Simulation summary

Sr3Sc4O9 (space group R3, #146) | GLLB-SC | theoretical GLLB-SC band gap 7.07 eV